Calculated properties

Q: What does r2SCAN+rVV10//rev-vdW-DF2 give for AlF2 adsorbed on Rh(100) (remark: the same calculation in rev-vdW-DF2 missed its lab check)?
A: The energy of formation from Al(s), HF(g) and H2(g) is -4.49 eV.

Q: What does HSE06 give for a C vacancy near the SiO2/4H-SiC(11-20) interface (2.3 Å into the 4H-SiC from interface 1, at a site bonded to 4 Si, Fermi level at the VBM of 4H-SiC, against graphite) (remark: one site in one model; not checked against measurements)?
A: The ΔE_f, charge state +2 is 1.53 eV.

Q: What does HSE06 give for interstitial oxygen near the interface between amorphous SiO2 and the underlying amorphous InGaZnO4 (1.8 Å into the amorphous SiO2 from interface 1, bonded to 2 Si at charge +2, bonded to 2 Si at charge -2, Fermi level at the VBM of amorphous InGaZnO4, against O2 molecules) (remark: one site in one model; not checked against measurements)?
A: The ΔE_f, charge state 0 is 1.62 eV, the ΔE_f, charge state -1 is 3.88 eV and the ΔE_f, charge state -2 is 6.06 eV.

Q: What does HSE06 (relaxed in HSE06) give for F_O in amorphous In-Ga-Zn-O (In:Ga:Zn = 1:4:1) (O site originally coordinated by two Ga (1.81, 1.91 Å) and one In (2.12 Å), Fermi level at the CBM, referenced to ½F2 and ½O2) (remark: a learned potential made the glass; not checked against measurements; one site in one model)?
A: The ΔE_f (charge +1) is -0.97 eV.